DFT results

amorphous InGaZnO4 quenched at 270 K/ps, O atom (bonded to 1 In, 1 Ga and 1 Zn at 1.86 to 2.06 Å), melt-quench model no. 7, without defects by LAK on r2SCAN geometries (remark: such values missed their lab check; a learned potential made the glass) -> electric quadrupole coupling constant C_Q of the O-17 nucleus 3.21 MHz